Calculated properties

With r2SCAN+SOC, we obtain for the (101) surface of MgHf2Ir3 (space group P4/mmm) (9.0 Å film) (remark: doubtful: it includes the strain energy of another functional's geometry) a surface energy of 2.44 J/m².
With vdW-DF3-opt2, we obtain for the (10-11) surface of Sc3Zr2N4 (space group R-3m, No. 166) (thickness t = 11.0 Å) (remark: doubtful: it includes the strain energy of another functional's geometry) a surface energy of 2.84 J/m².
With r2SCAN+rVV10, we obtain for a bismuth-on-nickel substitution (Bi_Ni) in A15 V3Ni (site fraction 1/8) a density of states within about 0.4 eV of the Fermi level of 1.233 states/eV per atom.
With HSE06 hybrid DFT, we obtain for Se substituting for Br (2-fold site) in TlPbBr3 (space group Cmcm) (1 in 18) a substitution energy of 2.15 eV.
With r2SCAN+D3(BJ), we obtain for a gallium-on-mercury substitution (Ga_Hg) in CdHg2S3 (space group C2, No. 5) (site fraction 1/8) a lattice constant a of 6.961 Å, a lattice constant b of 3.970 Å, a lattice constant c of 9.607 Å, a mean distance from the doped site to its 2 nearest neighbours of 2.274 Å and a change in volume per atom of -5.933 %.
Calculations on a sheet of divanadium pentoxide (V2O5) (space group P21/c, No. 14) (layer count 2) with rVV10 yield a cleavage energy of 0.37 J/m².
With MACE-MPA-0 (machine-learned potential), we obtain for NiAg2Ir4 (space group Cm, No. 8) a volume of 14.6 Å³ per atom.
Calculations on the (110) surface of CoSn4 (space group I41/acd) (6.5 Å film) with HSE06 hybrid DFT yield a calculated band gap of 0.00 eV.
Calculations on the (11-20) surface of Ca4Ag2ZnGa (space group R-3m, No. 166) (thickness t = 12.8 Å) with WC yield a work function of 2.32 eV.
Calculations on a bismuth-on-sulfur substitution (Bi_S) (site 3 of 4) in HfZr2TaS8 (space group C2/m, No. 12) (site fraction 1/16) with rev-vdW-DF2 yield a density of states within about 0.4 eV of the Fermi level of 0.391 states/eV per atom.
With DFT (PBEsol), we obtain for a neutral Bi-on-S antisite in KBiSTe (space group R3m) (28-atom cell) a net spin moment of the cell of 0.932 μB and a largest spin moment on one atom of 0.261 μB.
Calculations on a boron-on-nitrogen substitution (B_N) (next to 4 Ti and 2 Zr) in ZrTi2MoN2 (space group P2/m, No. 10) (site fraction 1/8) with HSE06 hybrid DFT yield a density of states within about 0.4 eV of the Fermi level of 0.396 states/eV per atom.
Calculations on a potassium-on-barium substitution (K_Ba) (4-fold site) in Ba5Ga2Sb (space group Fmmm, No. 69) (site fraction 1/20) with HSE06 hybrid DFT yield a density of states within about 0.4 eV of the Fermi level of 0.765 states/eV per atom.
Calculations on the (100) surface of ordered Cd0.8Hg0.2S0.2Se0.8 (space group Imm2, No. 44) (thickness t = 8.6 Å) with HISS yield an ionization potential of 6.55 eV.
Calculations on a sheet of HfSeTe (space group Cm) (2 layers) with r2SCAN+D3(BJ) yield a mean distance to the nearest neighbour of 2.733 Å, a height between the outermost atoms of 10.26 Å and a mean spacing of the layers of 6.582 Å.
Calculations on Fe substituting for Sn in NbSnS2Se2 (space group P-3m1) (1 in 4) with rVV10 (remark: doubtful) yield a spin polarisation near the Fermi level of -24.04 % and a net spin moment of the cell of 1.198 μB.
Calculations on Mg6AuBi2 (space group P-62m, No. 189) with DFT (PBEsol) yield a bulk modulus of 48 GPa.
Calculations on the (001) surface of GdLuO3 (space group Pnma, No. 62) (thickness t = 8.4 Å) with DFT (PBEsol) yield a surface energy of 1.31 J/m².
With DFT (PBEsol), we obtain for ordered Mg0.125Zn0.5Cd0.375S0.25Se0.25Te0.5 (space group P1, No. 1) a mean electron effective mass of 0.10 electron masses.
Calculations on an antimony-on-indium substitution (Sb_In) in Ni3Sn-type Ni3In (site fraction 1/6) with PBEsol+DMFT yield a largest lasting moment of a d shell in the paramagnet of 0.163 μB and a largest instantaneous moment of a d shell of 1.002 μB.
With PET-OMat-S+D3(BJ) (machine-learned potential), we obtain for BaCuAs (space group I41md, No. 109) a lowest optical phonon at the zone centre (negative if imaginary) of 76.45 cm⁻¹.
Calculations on a silicon-on-arsenic substitution (Si_As) in BaMgAsF (space group P4/nmm, No. 129) (site fraction 1/8) with AM05 (remark: doubtful: it includes the strain energy of another functional's geometry) yield a substitution energy of 2.49 eV.
Calculations on a sulfur-on-selenium substitution (S_Se) in cadmium(II) selenide (CdSe) (space group Fm-3m, No. 225) (site fraction 1/27) with DFT (PBEsol) yield a density of states within about 0.4 eV of the Fermi level of 0.283 states/eV per atom.
With r2SCAN meta-GGA, we obtain for a cadmium-on-indium substitution (Cd_In) in ScPtPdIn (space group F-43m, No. 216) (site fraction 1/8) a lattice constant a of 6.533 Å, a mean distance from the doped site to its 8 nearest neighbours of 2.846 Å and a change in volume per atom of -0.151 %.